* bare β-Si3N4(10-10), Si atom (in Cl2Si; bonded to 2 Cl, and to 2 N of the surface) of reacted SiCl4 (split into Cl2Si (on N) and 2 × Cl (on Si)), coverage 0.76 per nm²: r2SCAN+rVV10 (remark: other products may be lower) min. Si-Cl bond distance 2.00 Å, max. Si-Cl bond distance 2.05 Å, Si(adsorbate)-N(surface) bond distance 1.73 Å, height z (z = 0 at the top heavy atom of the adsorbate-free surface) 1.1 Å
* bare GaN (10-10) substrate, Si atom (in Cl3Si; bonded to 3 Cl, and to N of the surface) of reacted SiCl4 (split into Cl3Si (on Ga and N) and Cl (on Ga)), at a coverage of 1.01/nm²: r2SCAN+rVV10 (remark: other products may be lower) min. Si-Cl bond distance 2.02 Å, max. Si-Cl bond distance 2.15 Å, Si(adsorbate)-N(surface) bond distance 1.72 Å, height z (z = 0 at the top heavy atom of the adsorbate-free surface) 1.9 Å